| compound | space group | case | method | result |
|---|---|---|---|---|
| niobium selenide Nb2Se9 | P-1 | - | a symmetry test for polarity (on r2SCAN+rVV10's structure) | intrinsic coercive field 0.0 MV/cm |
| erbium cobalt silicide ErCoSi2 | Cmcm | - | GGA-PBEsol | PBEsol bandgap without the f bands for the valence state in the Hubbard-I approximation 0.0 eV |
| Li3Ge2Cl7 | P-1 | - | r2SCAN+rVV10 | formation enthalpy -1.49 eV/atom |
| sodium molybdenum sulfide NaMo2S4 | C2/m | wavelength: 633, thickness: 10 | GGA-PBEsol | minimum plasma frequency over polarization directions 0.39 eV; Ep,mid/Ep,max of the three principal plasma energies 0.37; optical reflectivity at a wavelength of 633 nm 33 %; localised surface plasmon Q factor (−ε1/ε2) for 633 nm light 0.00; lightness in CIE L*a*b* colour space 65; a* (CIE 1976 L*a*b*) -1 |
| intermetallic PdCuBe2 | P4/mmm | - | r²SCAN | total magnetic moment per atom 0.00 μB/atom |
| NbOBr2 | C2 | - | r2SCAN+rVV10 | me* 1.01 m_e |
| titanium tin carbide Ti3SnC | Pm-3m | - | r2SCAN+rVV10 | largest atomic magnetic moment 0.41 μ_B; magnetisation μ0M 0.00 T; magnitude of the spin polarization at the Fermi level 0.0 %; min(E_non-FM) − EFM -11 meV per magnetic atom |
| magnesium vanadium hydride MgV5H6 | C2/m | - | r²SCAN | formation enthalpy -0.19 eV/atom |
| calcium hafnium nitride CaHfN2 | P4/nmm | - | HSE | average volume per atom 15.7 Å³/atom |
| NaThGeH | P-6m2 | - | r²SCAN | total magnetic moment per atom 0.00 μB/atom |
| scandium molybdenum sulfide ScMo6S8 | R-3 | - | r2SCAN+rVV10 | ρ 5.55 g/cm^3; formation energy ΔEcp relative to the most competing phases 21 meV atom⁻¹; atomization energy per atom 5.32 eV/atom; N(EF) 0.31 per eV per atom |
| magnesium hafnium nitride MgHfN2 | R-3m | - | a calculation of effective masses (r2SCAN on HSE06's structure, without spin-orbit coupling) | mh* along the lightest direction 0.70 m_e; effective hole mass mh* along the direction of largest mass 1.11 m_e; energy separation between the highest and second-highest valence bands at the VBM k-point 0.00 eV; minimum energy separation to the next conduction band for states near the CBM 4.65 eV; smallest separation ΔE_min to the next band for near-edge hole states 0.00 eV |
| KBH4 | P63mc | - | HSE | theoretical E_gap 7.37 eV |
| lanthanum tantalum oxide LaTaO4 | Pbcm | - | r2SCAN+rVV10 | total magnetic moment per atom 0.00 μB/atom |
| inverse perovskite Sc3AlN | - | - | r²SCAN | minimum plasma frequency over polarization directions 3.10 eV; planar-surface αs 53 %; localised surface plasmon Q factor (−ε1/ε2) for 800 nm light 0.00; optical reflectivity at a wavelength of 800 nm 47 %; T_vis (daylight, 10 nm thick film) 19 %; difference in reflectivity between polarization directions at a wavelength of 800 nm 0 points |
| Nb2PN | P63/mmc | - | GGA-PBEsol | room-temperature resistivity 61.3 micro-ohm cm |